DFT results

compound, space group, system, method, result
TiRhCu, I4mm, "(110) surface, 8.9 Å film", r²SCAN, ⟨d_NN⟩ 2.524 Å; extent of the slab's atomic coordinates along the surface normal 6.737 Å; separation of the closest pair of atoms 2.433 Å
intermetallic Mg2YPd4Al, R-3m, "(11-20) surface, 4.5 Å slab", r²SCAN, ⟨d_NN⟩ 2.628 Å; extent of the slab's atomic coordinates along the surface normal 2.716 Å; separation of the closest pair of atoms 2.508 Å
O4RhSb, P21/c, "(010) surface, 6.9 Å slab", HSE06, ⟨d_NN⟩ 1.951 Å; extent of the slab's atomic coordinates along the surface normal 6.539 Å; separation of the closest pair of atoms 1.904 Å
intermetallic YZr2Zn, P4mm, "(110) surface, 7.0 Å slab", r²SCAN, ⟨d_NN⟩ 2.904 Å; extent of the slab's atomic coordinates along the surface normal 5.078 Å; separation of the closest pair of atoms 2.787 Å
AlBInP3, Pmn21, "(100) surface, 11.1 Å slab", HSE06, ⟨d_NN⟩ 2.183 Å; extent of the slab's atomic coordinates along the surface normal 10.18 Å; separation of the closest pair of atoms 1.921 Å
ordered In0.6Ga0.4P0.6Sb0.4, Cm, "(010) surface, 8.4 Å slab", HSE06, ⟨d_NN⟩ 2.486 Å; extent of the slab's atomic coordinates along the surface normal 7.592 Å; separation of the closest pair of atoms 2.336 Å
barium magnesium fluoride (BaMgF4), Cmcm, "(010) surface, 7.2 Å slab", HSE06, ⟨d_NN⟩ 2.079 Å; extent of the slab's atomic coordinates along the surface normal 5.241 Å; separation of the closest pair of atoms 1.916 Å
scandium indium tin fluoride (ScInSnF6), P3, "2D sheet, layer count 1", rVV10, ⟨d_NN⟩ 2.095 Å; thickness between the outermost atoms 3.645 Å; cell length a 6.050 Å